Computed values

crystal & symmetry & case & functional & remark & result \\
\hline
MgTiTe2 & P63/mmc, #194 & at the lattice parameters of MgZrTe2 & PET-OMat-S (machine-learned potential) & - & Hill shear modulus 27.61 GPa; isotropic Young's modulus in the Voigt–Reuss–Hill (VRH) scheme 68.22 GPa; elastic stiffness c11 74.67 GPa; elastic stiffness c12 20.63 GPa; elastic stiffness c13 28.49 GPa; elastic stiffness c33 83.91 GPa \\
Co5Pt6 & Immm, #71 & - & EAM (force field) & doubtful: it relaxed to a cell whose proportions differ from the given one's by over 8% & Hill shear modulus 48.84 GPa; isotropic Young's modulus in the Voigt–Reuss–Hill (VRH) scheme 136.7 GPa; Poisson's ratio from the Hill-averaged bulk and shear moduli 0.400; polycrystalline longitudinal elastic wave velocity vl 4.173 km s⁻¹; shear sound speed (polycrystalline) 1.707 km s⁻¹; Debye temperature from elastic constants 243.4 K \\
AlB6Sb7 & R3, #146 & - & PET-OMat-S (machine-learned potential) & - & Hill shear modulus 66.10 GPa; isotropic Young's modulus in the Voigt–Reuss–Hill (VRH) scheme 158.1 GPa; elastic stiffness c11 180.2 GPa; elastic stiffness c12 43.39 GPa; elastic stiffness c13 34.58 GPa; elastic stiffness c33 193.2 GPa \\
ordered Cd0.25Hg0.75Ge0.5Si0.5P2 & C2, #5 & - & PET-OMAD-S (machine-learned potential) & - & Hill shear modulus 28.82 GPa; isotropic Young's modulus in the Voigt–Reuss–Hill (VRH) scheme 76.50 GPa; Poisson's ratio from the Hill-averaged bulk and shear moduli 0.327; polycrystalline longitudinal elastic wave velocity vl 4.496 km s⁻¹; shear sound speed (polycrystalline) 2.280 km s⁻¹; Debye temperature from elastic constants 272.4 K \\
Ga4NPAs2 & P-4m2, #115 & - & DFT-PBEsol & - & Hill shear modulus 49.41 GPa; isotropic Young's modulus in the Voigt–Reuss–Hill (VRH) scheme 124.9 GPa; elastic stiffness c11 163.1 GPa; elastic stiffness c12 43.46 GPa; elastic stiffness c13 63.61 GPa; elastic stiffness c33 128.5 GPa \\
Sc2In2Al3As7 & Cm, #8 & - & PET-OMat-S (machine-learned potential) & - & Hill shear modulus 30.64 GPa; isotropic Young's modulus in the Voigt–Reuss–Hill (VRH) scheme 80.23 GPa; Poisson's ratio from the Hill-averaged bulk and shear moduli 0.309; polycrystalline longitudinal elastic wave velocity vl 4.595 km s⁻¹; shear sound speed (polycrystalline) 2.414 km s⁻¹; Debye temperature from elastic constants 292.0 K \\
ordered In0.5Al0.5P0.5As0.5 & P3m1, #156 & at the lattice parameters of InAlPSb & PET-OMat-S (machine-learned potential) & - & Hill shear modulus 30.29 GPa; isotropic Young's modulus in the Voigt–Reuss–Hill (VRH) scheme 70.43 GPa; elastic stiffness c11 78.98 GPa; elastic stiffness c12 17.88 GPa; elastic stiffness c13 9.02 GPa; elastic stiffness c33 83.26 GPa \\
La2NiAlO6 & R-3, #148 & - & MACE-MPA-0 (machine-learned potential) & - & Hill shear modulus 37.62 GPa; isotropic Young's modulus in the Voigt–Reuss–Hill (VRH) scheme 103.9 GPa; elastic stiffness c11 221.8 GPa; elastic stiffness c12 108.8 GPa; elastic stiffness c13 93.09 GPa; elastic stiffness c33 285.2 GPa \\
ordered In0.8Al0.2Sb0.8As0.2 & R3m, #160 & - & MACE-MPA-0 (machine-learned potential) & - & Hill shear modulus 18.74 GPa; isotropic Young's modulus in the Voigt–Reuss–Hill (VRH) scheme 49.20 GPa; elastic stiffness c11 74.95 GPa; elastic stiffness c12 31.61 GPa; elastic stiffness c13 25.43 GPa; elastic stiffness c33 78.73 GPa \\
MgSb2O6 & P-31m, #162 & - & DFT-PBEsol & - & Hill shear modulus 64.70 GPa; isotropic Young's modulus in the Voigt–Reuss–Hill (VRH) scheme 165.2 GPa; elastic stiffness c11 284.2 GPa; elastic stiffness c12 126.2 GPa; elastic stiffness c13 60.90 GPa \\
CsMnVF6 & P-31c, #163 & - & SevenNet-0 (machine-learned potential) & - & Hill shear modulus 8.79 GPa; isotropic Young's modulus in the Voigt–Reuss–Hill (VRH) scheme 23.31 GPa; highest zone-center phonon frequency of the computed cell 472.8 cm^-1; energy relative to the ordered P312 structure -0.088 meV per atom; Poisson's ratio from the Hill-averaged bulk and shear moduli 0.326; polycrystalline longitudinal elastic wave velocity vl 3.224 km s⁻¹ \\
ordered In0.75Ga0.25Sb & I-42m, #121 & - & PET-OMat-S (machine-learned potential) & - & Hill shear modulus 18.86 GPa; isotropic Young's modulus in the Voigt–Reuss–Hill (VRH) scheme 48.35 GPa; highest zone-center phonon frequency of the computed cell 190.8 cm^-1; energy relative to the ordered P-4m2 structure -2.575 meV per atom; Poisson's ratio from the Hill-averaged bulk and shear moduli 0.282; estimated Vickers hardness (empirical correlation) 2.848 GPa \\
MnRhP & P-62m, #189 & - & SevenNet-l3i5 (machine-learned potential) & - & Hill shear modulus 34.06 GPa; isotropic Young's modulus in the Voigt–Reuss–Hill (VRH) scheme 96.60 GPa; elastic stiffness c11 338.6 GPa; elastic stiffness c12 259.2 GPa; elastic stiffness c13 119.2 GPa; elastic stiffness c33 218.8 GPa \\
GaBAs2 & R3m, #160 & - & PET-OMat-S (machine-learned potential) & - & Hill shear modulus 52.42 GPa; isotropic Young's modulus in the Voigt–Reuss–Hill (VRH) scheme 130.1 GPa; elastic stiffness c11 150.9 GPa; elastic stiffness c12 42.68 GPa; elastic stiffness c13 44.27 GPa; elastic stiffness c33 194.5 GPa \\
Nb2Co2GaP & I-42d, #122 & - & MACE-MPA-0 (machine-learned potential) & - & Hill shear modulus 51.95 GPa; isotropic Young's modulus in the Voigt–Reuss–Hill (VRH) scheme 141.2 GPa; elastic stiffness c11 254.0 GPa; elastic stiffness c12 116.3 GPa; elastic stiffness c13 130.6 GPa; elastic stiffness c33 238.4 GPa \\
In3Al2N2As3 & R3m, #160 & - & MACE-MPA-0 (machine-learned potential) & - & Hill shear modulus 27.54 GPa; isotropic Young's modulus in the Voigt–Reuss–Hill (VRH) scheme 73.70 GPa; elastic stiffness c11 117.9 GPa; elastic stiffness c12 54.60 GPa; elastic stiffness c13 50.43 GPa; elastic stiffness c33 135.9 GPa \\
LaPdAs & I41md & - & DFT-PBEsol & - & Hill shear modulus 36.66 GPa; isotropic Young's modulus in the Voigt–Reuss–Hill (VRH) scheme 98.53 GPa; elastic stiffness c11 148.4 GPa; elastic stiffness c12 77.78 GPa; elastic stiffness c13 77.52 GPa; elastic stiffness c33 189.9 GPa \\
Al7N2P3As2 & R3m, #160 & - & PET-OMAD-S (machine-learned potential) & - & Hill shear modulus 36.79 GPa; isotropic Young's modulus in the Voigt–Reuss–Hill (VRH) scheme 97.28 GPa; elastic stiffness c11 132.6 GPa; elastic stiffness c12 70.91 GPa; elastic stiffness c13 55.18 GPa; elastic stiffness c33 199.4 GPa \\
ordered Ta0.75Nb0.25Mo & P4/mmm, #123 & - & PET-OMat-S (machine-learned potential) & - & Hill shear modulus 58.28 GPa; isotropic Young's modulus in the Voigt–Reuss–Hill (VRH) scheme 160.6 GPa; elastic stiffness c11 292.2 GPa; elastic stiffness c12 207.9 GPa; elastic stiffness c13 157.6 GPa; elastic stiffness c33 345.1 GPa \\
MgCo2AsP & I4mm, #107 & - & MACE-MPA-0 (machine-learned potential) & - & Hill shear modulus 25.44 GPa; isotropic Young's modulus in the Voigt–Reuss–Hill (VRH) scheme 71.33 GPa; elastic stiffness c11 170.3 GPa; elastic stiffness c12 82.10 GPa; elastic stiffness c13 96.99 GPa; elastic stiffness c33 211.9 GPa \\
W2IrRh3Al2 & Cmcm, #63 & - & PET-OMAD-S (machine-learned potential) & - & Hill shear modulus 135.4 GPa; isotropic Young's modulus in the Voigt–Reuss–Hill (VRH) scheme 343.3 GPa; highest zone-center phonon frequency of the computed cell 402.9 cm^-1; energy relative to the ordered I4mm structure -0.396 meV per atom; Poisson's ratio from the Hill-averaged bulk and shear moduli 0.268; polycrystalline longitudinal elastic wave velocity vl 5.558 km s⁻¹ \\
AgCd2AlSe4 & Cm, #8 & - & PET-OMAD-S (machine-learned potential) & - & Hill shear modulus 14.51 GPa; isotropic Young's modulus in the Voigt–Reuss–Hill (VRH) scheme 39.75 GPa; Poisson's ratio from the Hill-averaged bulk and shear moduli 0.370; polycrystalline longitudinal elastic wave velocity vl 3.620 km s⁻¹; shear sound speed (polycrystalline) 1.645 km s⁻¹; Debye temperature from elastic constants 186.0 K \\
CsNa5As2 & Immm & - & DFT-PBEsol & - & Hill shear modulus 6.59 GPa; isotropic Young's modulus in the Voigt–Reuss–Hill (VRH) scheme 17.28 GPa; Poisson's ratio from the Hill-averaged bulk and shear moduli 0.311; polycrystalline longitudinal elastic wave velocity vl 3.067 km s⁻¹; shear sound speed (polycrystalline) 1.606 km s⁻¹; Debye temperature from elastic constants 167.9 K \\
BaTiV2O8 & P-3m1, #164 & - & CHGNet 0.3.0 (machine-learned potential) & - & Hill shear modulus 15.47 GPa; isotropic Young's modulus in the Voigt–Reuss–Hill (VRH) scheme 42.25 GPa; elastic stiffness c11 99.11 GPa; elastic stiffness c12 59.08 GPa; elastic stiffness c13 29.67 GPa; elastic stiffness c33 63.04 GPa \\